With r2SCAN on HSE06 geometries, we obtain for the complex formed by a Ga vacancy and Si on the As site in zinc-blende GaAs (space group F-43m, No. 216) (charge -1, spin 1/2, about Cs symmetry, nucleus: As with 4 Ga at 2.45 to 2.47 Å, 4.0 Å from the atom with the most spin) (remark: this charge is never the stable one; the isotropic part lacks core polarization; in a test radical the isotropic part was over 25% off the all-electron value) an A<sub>iso</sub>(⁷⁵As) of 39.2 MHz and a ⁷⁵As anisotropic hyperfine constant b (A∥ = a + 2b) of 15.6 MHz.
Calculations on Al on Hf's site next to Nb on Hf's site in monoclinic HfO2 (space group P21/c) (charge -1, spin 1/2, about C1 symmetry, nucleus: Nb with 7 O at 2.02 to 2.25 Å, part of the defect and with the most spin) with HSE (remark: transition-metal guests' couplings missed their lab check; the orbital term is left out, and may be large) yield an anisotropic hyperfine constant b of ⁹³Nb (A∥ = a + 2b) of 105 MHz.
With r2SCAN with HSE06 band edges, we obtain for P on Ti's site in rhombohedral BaTiO3 (space group R3m) (remark: a further charge may be stable; this method missed its lab check) a single stable charge state of the dopant of 1 e.
Calculations on an In atom (bonded to 4 O; 2.49 Å from the defect) at an O vacancy holding one H (charge +1; as H on metal; the missing O was bonded to 3 In and 1 Zn; nearest metals In at 2.1 Å, Zn at 2.4 Å, In at 2.6 Å, In at 2.7 Å and In at 3.0 Å) in amorphous In-Zn oxide (In:Zn = 2:1) with r²SCAN (remark: not checked against measurements; a learned potential made the glass; includes a lasting rearrangement of the glass; without the cell's charged background, about 0.2 eV higher per unit of positive charge; with the core hole its sign may differ) yield an initial-state chemical shift of the In 1s binding energy from its mean in the defect-free film of 0.30 eV and an initial-state contribution to the In 1s binding energy shift, referenced to the same atom with no defect present of -0.05 eV.
With r2SCAN+rVV10, we obtain for Pca2₁ Hf<sub>0.5</sub>Zr<sub>0.5</sub>O<sub>2</sub> with 6.25% Al on cation sites and 3.12% H on anion sites (zero pressure, one Hf<sub>15</sub>Zr<sub>15</sub>Al<sub>2</sub>O<sub>62</sub>H<sub>2</sub> SQS) a volume/cation of 33.15 Å^3 and a mean anion polar displacement (fluorite reference) of 0.244 Å.
With optB88-vdW//rev-vdW-DF2, we obtain for the CH<sub>3</sub>OH* → CH<sub>3</sub>* + OH* elementary step on ruthenium (0001) with 1.9 1,3-cyclohexadiene molecules per square nanometre (1.59 nm² cell, chd: 1,3-cyclohexadiene) (remark: not checked against measurements) a ΔE<sub>r</sub> (each adsorbed species calculated separately) of -0.77 eV.
With r2SCAN on r2SCAN+rVV10 geometries, we obtain for a surface N atom (bonded to 2 Si, and to Si of the adsorbate; level with the adsorbate-free surface's top heavy atom) beside reacted SiMe3Cl (split into C3H9Si (on N) and Cl (on Si)) on clean (10-10) surface of β-Si<sub>3</sub>N<sub>4</sub> (at a coverage of 0.76/nm²) (remark: other products may be lower) a Bader atomic charge q(N) in the electronic ground state of -2.29 e and a final-state partial charge on N from Bader analysis, including the charge of the core hole of -1.72 e.
Calculations on Tc on the Zr site in monoclinic ZrO<sub>2</sub> (space group P2<sub>1</sub>/c, No. 14) (charge +1, spin 1, about C1 symmetry, nucleus: O with 1 Tc at 1.92 Å and 2 Zr at 2.16 to 2.23 Å, 1.92 Å from the atom with the most spin) with HSE yield a smallest-magnitude principal value of the ¹⁷O hyperfine tensor of -2.09 MHz, an oxygen-17 hyperfine interaction tensor eigenvalue with the middle absolute value of 3.18 MHz, a ¹⁷O A-tensor eigenvalue of largest magnitude of -15.6 MHz and a core spin-polarisation contribution to A<sub>iso</sub>(¹⁷O) of 4.43 MHz.